Simulation summary

| Compound | Space group | Method | Theoretical band gap E<sub>g</sub> [eV] |
|---|---|---|---|
| Cs<sub>3</sub>BiO<sub>3</sub> (cesium bismuth oxide) | P2<sub>1</sub>3 | DFT-HSE06 | 4.2 |